formula	space group	theory	modulus of rigidity [GPa]	Young modulus [GPa]
Sb$_2$Se$_2$Te	C2/m, monoclinic	r2SCAN	12	29
Na2Mg(SO4)2·4H2O	P21/c	r²SCAN+rVV10	24	60
rock-salt scandium monosulfide	-	r²SCAN+rVV10	60.4	153
O$_8$V$_2$W	Cm, monoclinic	r²SCAN+U	51	131
chalcopyrite copper gallium selenide	-	r²SCAN+rVV10	32	84
Pt$_5$Te$_4$	P2$_1$/c, monoclinic	r²SCAN+rVV10	41	112
CsCu$_3$Lu$_2$Se$_5$	Cmcm, orthorhombic	r²SCAN+rVV10	34	84
ilmenite-type zinc metagermanate	-	r2SCAN	63	169